First-principles data

Formula  Case  Functional  Remark  Result
vacuum-separated ZrO2 (101) slab containing 8 cation planes and constructed from the non-centrosymmetric orthorhombic structure (space group Pca2_1)  P along c, 2 F⁻ adsorbed on the P+ surface and 2 F substituting for O on the P− surface per 37 Å²  r2SCAN+rVV10  not checked against measurements; includes the effect of the field from its faces' net charge  excess energy per surface area (mean of both faces, relative to the crystal and free HF and H2O at 0 K) 0.738 J/m²; energy relative to the bulk monoclinic (P21/c) phase and free HF and H2O at 0 K 248.2 meV per cation; energy change from the bare film (per pair of charges put on the faces, taking up HF and giving off H2O, negative if favorable) -3.252 eV
a free-standing (001) film of 8 cation layers cut from polar orthorhombic (Pca21) Hf0.5Zr0.5O2  polar axis c, Hf and Zr in alternate planes, in-plane lattice relaxed, with areas as cut, bare, faces named by its polarization as cut  r2SCAN+rVV10  not checked against measurements; the film left that phase as it relaxed, and what it became depends on the search  excess energy per surface area (mean of both faces, relative to the crystal) 1.371 J/m²; energy relative to the bulk monoclinic (P21/c) phase 322.1 meV per cation; vacuum level at the polarization's positive face minus that at its negative face 0.01 eV
vacuum-separated HfO2 (001) slab containing 6 cation planes and constructed from the non-centrosymmetric orthorhombic structure (space group Pca2_1)  [001] polar axis, adsorbate-free, equilibrium in-plane lattice, areas and face polarity taken before relaxation  one-shot HSE06 on r2SCAN+rVV10 orbitals and geometries  not checked against measurements; the film left that phase as it relaxed, and what it became depends on the search  excess energy per surface area (mean of both faces, relative to the crystal) 1.147 J/m²; energy relative to the bulk monoclinic (P21/c) phase 384.6 meV per cation